Calculated properties

With PBEsol ΔSCF on r2SCAN+rVV10 geometries, we obtain for an O atom (in C3H9O5Si; bonded to 2 O) of the adsorbed product of the step O-SiMe(OMe)2* + O3 → O-Si(OMe)2(OOOMe)* (earlier: SiMe(OMe)3 binds at O-H and loses OMe as MeOH) on (101) surface of α-cristobalite SiO2 with a single-silanol density of 4.9 nm⁻² (surface concentration Γ = 0.61 nm⁻²) (remark: its lab check passed, but had no case like this; the product may have lower forms; less sure, as electrons probably drifted into a level that the hole pulls down) a core-level O 1s binding energy (from the vacuum level of the adsorbate-free surface, calibrated to one measured line) of 540.70 eV and a core-level O 1s binding-energy shift (relative to the substrate's own line) of 2.76 eV. With r2SCAN ΔSCF on r2SCAN+rVV10 geometries, we obtain for a surface O atom (bonded to 2 Al, and to B of the adsorbate; 0.1 Å below the adsorbate-free surface's top heavy atom; one of 3 alike) beside the adsorbed product of the step O-H* + (O)2BCl* → (O)3B* + HCl (earlier: BCl3 binds at O-H and loses Cl as HCl, then the grafted group loses Cl as HCl to another O-H) on hydroxylated α-Al2O3(0001) slab carrying 15.3 bridging OH groups per square nanometer of surface (surface concentration Γ = 0.73 nm⁻²) (remark: its lab check passed, but had no case like this; the product may have lower forms) a core-level O 1s binding energy (from the vacuum level of the adsorbate-free surface, calibrated to one measured line) of 535.20 eV, a core-level O 1s binding-energy shift (relative to the substrate's own line) of 0.96 eV, an initial-state part of the O 1s shift (relative to the substrate's own line) of 0.46 eV and a final-state (screening) part of the O 1s shift (relative to the substrate's own line) of 0.50 eV. Calculations on an O atom (bonded to C, and to Si of the surface) of intact adsorbed Co2(CO)8 on clean Si-Co-Si trilayer-terminated CoSi2(111) (surface concentration Γ = 0.91 nm⁻²) with RPBE ΔSCF on r2SCAN+rVV10 geometries (remark: its lab check passed, but had no case like this; at best metastable, as a reacted form is lower) yield a core-level O 1s binding energy (from the Fermi level, calibrated to one measured line) of 531.68 eV. With HSE06 ΔSCF on r2SCAN+rVV10 geometries, we obtain for an O atom (bonded to Mo, and to Hf of the surface) of intact adsorbed MoO2Cl2 on hydroxylated monoclinic HfO2 (001) facet with 7.6 μ-OH groups per nm² (surface concentration Γ = 0.95 nm⁻²) (remark: its lab check passed, but had no case like this) a core-level O 1s binding energy (from the vacuum level of the adsorbate-free surface, calibrated to one measured line) of 536.18 eV and a core-level O 1s binding-energy shift (relative to the substrate's own line) of 0.87 eV. Calculations on an O atom (bonded to C, and to 2 Mo of the surface; one of 2 alike) of intact adsorbed Co(CO)3(NO) on pristine molybdenum (110) substrate (surface concentration Γ = 0.89 nm⁻²) with RPBE ΔSCF on r2SCAN+rVV10 geometries (remark: its lab check passed, but had no case like this) yield a core-level O 1s binding energy (from the Fermi level, calibrated to one measured line) of 531.36 eV. Calculations on an O atom (bonded to C, and to Cu of the surface) of intact adsorbed acetic acid on bare (111) face of Cu2O (surface concentration Γ = 0.81 nm⁻²) with PBEsol ΔSCF on r2SCAN+rVV10 geometries (remark: its lab check passed, but had no case like this; another termination may be more stable; the surface is metastable, as it has a lower form; includes a rearrangement of the slab) yield a core-level O 1s binding energy (from the vacuum level of the adsorbate-free surface, calibrated to one measured line) of 538.05 eV and a core-level O 1s binding-energy shift (relative to the substrate's own line) of 2.05 eV. Calculations on an O atom (in C3NiO3; bonded to C; O-C 1.17 Å; one of 2 alike) of the adsorbed product of the step Ni(CO)4 → Ni(CO)3* + CO* on pristine rhodium (111) substrate (surface concentration Γ = 1.01 nm⁻²) with r2SCAN ΔSCF on r2SCAN+rVV10 geometries (remark: its lab check passed, but had no case like this; the product may have lower forms) yield a core-level O 1s binding energy (from the Fermi level, calibrated to one measured line) of 531.24 eV. With HSE06 ΔSCF on r2SCAN+rVV10 geometries, we obtain for an O atom (in HO2; bonded to O, and to Ga of the surface; accepting an H bond from O) of the adsorbed product of the step OH* + H2O2 → OOH* + H2O on hydroxyl-terminated beta-Ga2O3 (010) surface carrying 5.8 OH/nm² at terminal sites and 5.8 OH/nm² at bridging sites (surface concentration Γ = 0.73 nm⁻²) (remark: its lab check passed, but had no case like this; the product may have lower forms; less sure, as electrons probably drifted into a level that the hole pulls down) a core-level O 1s binding energy (from the vacuum level of the adsorbate-free surface, calibrated to one measured line) of 537.45 eV and a core-level O 1s binding-energy shift (relative to the substrate's own line) of 1.69 eV. With PBEsol ΔSCF on r2SCAN+rVV10 geometries, we obtain for an O atom (bonded to C, and to Si of the surface; one of 3 alike) of intact adsorbed W(CO)6 on pristine (0001) facet of β-phase Si3N4 (surface concentration Γ = 0.67 nm⁻²) (remark: its lab check passed, but had no case like this; the surface is metastable, as it has a lower form) a core-level O 1s binding energy (from the vacuum level of the adsorbate-free surface, calibrated to one measured line) of 537.22 eV. With HSE06 ΔSCF on r2SCAN+rVV10 geometries, we obtain for a surface O atom (bonded to 5 Mg, and to Si of the adsorbate; 0.2 Å above the adsorbate-free surface's top heavy atom) beside intact adsorbed SiH2(NHtBu)2 on bare MgO(100) (coverage 0.71 per nm²) (remark: its lab check passed, but had no case like this) a core-level O 1s binding energy (from the vacuum level of the adsorbate-free surface, calibrated to one measured line) of 535.08 eV and a core-level O 1s binding-energy shift (relative to the substrate's own line) of 1.38 eV. With PBEsol ΔSCF on r2SCAN+rVV10 geometries, we obtain for an O atom (in CH3O; bonded to C, and to 2 Zn of the surface) of the adsorbed product of the step MeOH → OMe* + H* (MeOH dissociates at a bond to H) on bare wurtzite ZnO(10-10) (coverage 0.75 per nm²) (remark: the product may have lower forms) a core-level O 1s binding energy (from the vacuum level of the adsorbate-free surface, calibrated to one measured line) of 536.18 eV and a core-level O 1s binding-energy shift (relative to the substrate's own line) of 0.57 eV. Calculations on an O atom (bonded to H and C, and to Ti of the surface; donating an H bond to O) of intact adsorbed iPrOH on clean anatase TiO2(101) (surface concentration Γ = 0.86 nm⁻²) with PBEsol ΔSCF on r2SCAN+rVV10 geometries yield a core-level O 1s binding energy (from the vacuum level of the adsorbate-free surface, calibrated to one measured line) of 538.62 eV and a core-level O 1s binding-energy shift (relative to the substrate's own line) of 2.95 eV. Calculations on an O atom (bonded to 1 Ti at 1.84 Å and 1 Ta at 1.92 Å with an angle of 153°; 3.5 Å from the defect's centre; 2.0 Å into the amorphous Ta2O5 from the electrode's outer plane) at interstitial H (2.4 Å into the amorphous Ta2O5 from the electrode's outer plane) in a stack of TiN(001)/a-Ta2O5/TiN(001) (+5.2 O/nm²) with r2SCAN ΔSCF (remark: atoms' shifts narrowly missed their lab check; one small model of the interface; the oxide's binding energies are probably too high) yield a core-level O 1s binding energy (from the Fermi level, calibrated to one measured line) of 530.03 eV. With PBEsol ΔSCF on r2SCAN+rVV10 geometries, we obtain for a surface O atom (bonded to 3 Zr, and to Zn of the adsorbate; 0.6 Å below the adsorbate-free surface's top heavy atom) beside intact adsorbed ZnEt2 on bare monoclinic ZrO2(-111) (coverage 0.75 per nm²) (remark: its lab check passed, but had no case like this) a core-level O 1s binding energy (from the vacuum level of the adsorbate-free surface, calibrated to one measured line) of 535.05 eV and a core-level O 1s binding-energy shift (relative to the substrate's own line) of -0.29 eV. With PBEsol ΔSCF on r2SCAN+rVV10 geometries, we obtain for a surface O atom (bonded to 2 H and Ta; donating an H bond to O; 2.1 Å below the adsorbate-free surface's top heavy atom) beside reacted acetic acid (split into C2H3O2 (on Ta) and H (on O)) on am-Ta2O5 with a surface OH concentration of 4.7 per nm² (surface concentration Γ = 0.79 nm⁻²) (remark: its lab check passed, but had no case like this; one small patch, and a learned potential made the glass; the surface is metastable, as it has a lower form; other products may be lower) a core-level O 1s binding energy (from the vacuum level of the adsorbate-free surface, calibrated to one measured line) of 537.98 eV and a core-level O 1s binding-energy shift (relative to the substrate's own line) of 2.64 eV. Calculations on a surface O atom (bonded to Ga and In, and to Ta of the adsorbate; 0.4 Å below the adsorbate-free surface's top heavy atom) beside the adsorbed product of the step O-H* + Ta(NtBu)(NEt2)3 → O-Ta(NtBu)(NEt2)2* + HNEt2 on am-InGaZnO4 with a surface OH concentration of 6.9 per nm² (surface concentration Γ = 0.86 nm⁻²) with HSE06 ΔSCF on r2SCAN+rVV10 geometries (remark: its lab check passed, but had no case like this; one small patch, and a learned potential made the glass; the surface is metastable, as it has a lower form; the product may have lower forms) yield a core-level O 1s binding energy (from the vacuum level of the adsorbate-free surface, calibrated to one measured line) of 534.91 eV and a core-level O 1s binding-energy shift (relative to the substrate's own line) of 0.38 eV. With PBEsol ΔSCF on r2SCAN+rVV10 geometries, we obtain for a surface O atom (bonded to 3 In, and to Hf of the adsorbate; 0.3 Å below the adsorbate-free surface's top heavy atom) beside intact adsorbed Hf(NEtMe)4 on bixbyite In2O3 exposing an adsorbate-free (111) plane (surface concentration Γ = 0.56 nm⁻²) (remark: its lab check passed, but had no case like this) a core-level O 1s binding energy (from the vacuum level of the adsorbate-free surface, calibrated to one measured line) of 535.29 eV and a core-level O 1s binding-energy shift (relative to the substrate's own line) of 0.18 eV. Calculations on an O atom (bonded to 1 Si at 1.65 Å, 1 Zr at 2.11 Å and 1 Hf at 2.12 Å; bonded to the added Si; 3.8 Å into the orthorhombic Hf0.5Zr0.5O2 from the electrode's outer plane that the polarization points away from) at Si on Zr's site (3.2 Å into the orthorhombic Hf0.5Zr0.5O2 from the electrode's outer plane that the polarization points away from) in a stack of TiN(111)/orthorhombic Hf0.5Zr0.5O2/TiN(111) stack with 5.6 additional O atoms per nm² with LAK ΔSCF on r2SCAN geometries (remark: atoms' shifts narrowly missed their lab check; one small model of the interface; the oxide has a head-to-head domain wall; the oxide's binding energies are probably too high) yield a core-level O 1s binding energy (from the Fermi level, calibrated to one measured line) of 532.28 eV. With LAK ΔSCF on r2SCAN geometries, we obtain for an O atom (bonded to 1 Si at 1.61 Å and 1 Ru at 2.04 Å with an angle of 146°; 2.1 Å from the defect's centre; 2.0 Å into the amorphous SiO2 from the electrode's outer plane) at an O vacancy (3.8 Å into the amorphous SiO2 from the electrode's outer plane) in a stack of amorphous SiO2 layer between (0001)-oriented ruthenium electrodes with an additional 1.1 oxygen atoms per square nanometre (remark: atoms' shifts narrowly missed their lab check; one small model of the interface; the oxide's binding energies are probably too high) a core-level O 1s binding energy (from the Fermi level, calibrated to one measured line) of 529.79 eV. Calculations on an O atom (bonded to C, and to Pd of the surface) of intact adsorbed HCOOH on pristine palladium (111) substrate (surface concentration Γ = 0.95 nm⁻²) with r2SCAN ΔSCF on r2SCAN+rVV10 geometries yield a core-level O 1s binding energy (from the Fermi level, calibrated to one measured line) of 531.95 eV. Calculations on an O atom (in ClOW; bonded to W, and to W of the surface) of reacted WOCl4 (split into ClOW (on W) and 3 × Cl (on W)) on bare W(110) (coverage 0.88 per nm²) with RPBE ΔSCF on r2SCAN+rVV10 geometries (remark: its lab check passed, but had no case like this; other products may be lower) yield a core-level O 1s binding energy (from the Fermi level, calibrated to one measured line) of 530.10 eV. With r2SCAN ΔSCF on r2SCAN+rVV10 geometries, we obtain for an O atom (in C3CoO3; bonded to C) of reacted Co(CO)3(NO) (split into C3CoO3 (on Si and Ti), N (on Si and Ti) and O (on Si and Ti)) on bare C54-phase TiSi2(001) (surface concentration Γ = 0.64 nm⁻²) (remark: its lab check passed, but had no case like this; the thin slab distorts; the surface is metastable, as it has a lower form; other products may be lower) a core-level O 1s binding energy (from the Fermi level, calibrated to one measured line) of 532.63 eV. With PBEsol ΔSCF on r2SCAN+rVV10 geometries, we obtain for a surface O atom (bonded to H, and to Al of the adsorbate; accepting an H bond from O; 0.6 Å above the adsorbate-free surface's top heavy atom) beside reacted AlMe3 (split into C2H7AlO (with OH from the slab, with no bond to the surface) and CH3 (on Si)) on (100) surface of Si0.5Ge0.5 with each dimer capped by OH at silicon and H at germanium, the groups alternating sides along the row (surface concentration Γ = 0.82 nm⁻²) (remark: its lab check passed, but had no case like this; one random arrangement of the alloy; other products may be lower) a core-level O 1s binding energy (from the vacuum level of the adsorbate-free surface, calibrated to one measured line) of 536.30 eV. With r2SCAN ΔSCF on r2SCAN+rVV10 geometries, we obtain for a surface O atom (bonded to H and 3 La, and to Zr of the adsorbate; donating an H bond to N; 0.1 Å below the adsorbate-free surface's top heavy atom) beside the adsorbed product of the step O-H* + Zr(NMe2)4 → O-Zr(NMe2)3* + HNMe2 on (0001) face of hexagonal-phase La2O3 after hydroxylation, with OH at an areal density of 10.0 nm⁻² (surface concentration Γ = 0.83 nm⁻²) (remark: its lab check passed, but had no case like this; one of several forms of this termination; the surface is metastable, as it has a lower form; the product may have lower forms; a little less sure, as it converged slowly) a core-level O 1s binding energy (from the vacuum level of the adsorbate-free surface, calibrated to one measured line) of 534.15 eV.